DFT results

Cs4BeSb2 [R-3m] by r²SCAN+D3(BJ)-ATM → frequency of the lowest Γ-point optical mode (negative values denote imaginary frequencies) 25.00 cm-1, mean high-frequency relative permittivity 4.573, polarization-averaged long-wavelength refractive index 2.139